[RPBE//rev-vdW-DF2] HCOOH(ads) on Mo(111) (remark: the same calculation in rev-vdW-DF2 missed its lab check): adsorption energy (negative if bound) = -0.90 eV, formation energy (against H2O(g), CH4(g) and H2(g)) = 1.23 eV
[r2SCAN ΔSCF on r2SCAN+rVV10 geometries] bare NiSi(010), in the setting Pnma, whose b is the shortest axis, surface Ni atom (bonded to 5 Si, and to Se of the adsorbate; level with the adsorbate-free surface's top heavy atom) beside reacted H2Se (split into Se (on Ni and Si) and 2 × H (on Si)), coverage 0.89 per nm² (remark: its lab check passed, but had no case like this; the thin slab distorts; the surface is metastable, as it has a lower form; its calibration, in a metal, may not carry over; other products may be lower): core-level Ni 2p3/2 binding energy (from the Fermi level, calibrated to one measured line) = 853.05 eV
[HISS] O vacancy with added NH near the interface of amorphous Al2O3 on bixbyite In2O3(001), 0.0 Å from interface 1, on the bixbyite In2O3 side (remark: one site in one model; not checked against measurements): binding energy (positive if bound) relative to a free NH radical (charge +2 before and after) = 2.26 eV, binding energy (positive if bound) relative to a free NH radical (charge +1 before and after) = 4.22 eV, binding energy (positive if bound) relative to a free NH radical (charge 0 before and after) = 5.48 eV, binding energy (positive if bound) relative to a free NH radical (Fermi level at the VBM of bixbyite In2O3) = 2.26 eV, binding energy (positive if bound) relative to a free NH radical (Fermi level at mid-gap of bixbyite In2O3) = 3.19 eV, binding energy (positive if bound) relative to a free NH radical (Fermi level at the CBM of bixbyite In2O3) = 5.48 eV
[r2SCAN+rVV10] Al on Re(0001) in pseudomorphic registry, 2 atomic layers thick: work function = 4.16 eV, shortest distance from the first layer to substrate Re = 2.70 Å, Bader charge per atom of the first layer = 1.08 e, magnitude of the top layer's Hirshfeld spin moment per atom = 0.00 μB
[PBEsol ΔSCF on r2SCAN+rVV10 geometries] Cu(111) (clean surface), surface Cu atom (bonded to 9 Cu, and to C of the adsorbate; 0.1 Å above the adsorbate-free surface's top heavy atom; one of 2 alike) beside reacted MgCp2 (split into C5H5Mg (on Cu) and C5H5 (on Cu)), surface coverage 1.14 nm⁻² (remark: its lab check passed, but had no case like this; other products may be lower): core-level Cu 2p3/2 binding energy (from the Fermi level, calibrated to one measured line) = 932.75 eV, core-level Cu 2p3/2 binding-energy shift (relative to the substrate's own line) = -0.06 eV
[r2SCAN+rVV10] freestanding Al2O3 thin film with (100) surfaces and 6 cation layers derived from the bulk θ structure (C2/m), indexing cell 11.8 × 2.9 × 5.6 Å, surface cell 2×1, H2O coverage per face: 1 per 33 Å² (remark: not checked against measurements): change from the bulk in the spacing between cation layers 1 and 2 (counted from the surface, mean of both faces) = 0.0 %, change from the bulk in the spacing between cation layers 2 and 3 (counted from the surface, mean of both faces) = -0.6 %, change from the bulk in the spacing between cation layers 3 and 4 (counted from the surface, mean of both faces) = 0.0 %
[HSE06-D3(BJ)//r2SCAN+rVV10] Si0.5Ge0.5(100)-(2×1) with one Cl per dimer atom, etch step (*Ge)(*Si)SiCl2 + HCl(g) → (*Ge)SiCl3 + *SiH (HCl breaking the Si-Si back bond; once the site has reacted with 1 Cl2), surface area of 1.22 nm² per cell (remark: not checked against measurements; includes the strain of a crowded layer; one random arrangement of the alloy): adsorption energy before reaction (negative if bound) = -0.18 eV, reaction energy (from the separated reactants to the product) = -1.05 eV
[HSE06//r2SCAN+rVV10] hydroxylated β-Ga2O3(010), with 5.8 terminal OH and 5.8 bridging OH per nm², after adsorbing 2.9 HCl per nm², 1.37 nm² cell: shift of the vacuum level from the unmodified surface (against the potential deep in the slab) = 0.42 eV
[PBEsol on r2SCAN+rVV10 geometries] free-standing (001) slab of polar orthorhombic (Pca21) Hf0.5Zr0.5O2 with 6 cation layers, polar c axis, alternating Hf and Zr planes, 1 NH3 adsorbed on each surface per 26 Å² cell, surfaces labeled by the as-cut polarization (remark: not checked against measurements): energy of the crystal that it was cut from relative to the bulk monoclinic (P21/c) phase = 55.8 meV per cation
[r²SCAN] amorphous In-Ga-Zn oxide (In:Ga:Zn = 5:1:3), In atom (bonded to 6 O; 3.73 Å from the defect) at an O vacancy holding one H (charge +1; as H on metal; the missing O was bonded to 2 In, 1 Ga and 1 Zn; nearest metals In at 2.0 Å, In at 2.2 Å, Zn at 2.5 Å, Ga at 2.8 Å and Zn at 3.6 Å) (remark: not checked against measurements; a learned potential made the glass; the structure isn't a minimum in HSE06; without the cell's charged background, about 0.2 eV higher per unit of positive charge; with the core hole its sign may differ): initial-state In 1s binding-energy shift (relative to its element's mean in the defect-free film) = -0.23 eV, initial-state In 1s binding-energy shift (relative to the same atom without the defect) = 0.18 eV
[PBE0-D3(BJ)//ωB97X-D3(BJ)] gaseous GaEt3, name: triethylgallium (TEGa): vertical ionization energy = 8.55 eV
[rev-vdW-DF2 on r2SCAN+rVV10 geometries] one Ru atom on free-standing pristine monolayer 1H-WSe2 (remark: not checked against measurements; assumes that the spin changes freely): barrier to pass through the sheet from where it lands = 1.25 eV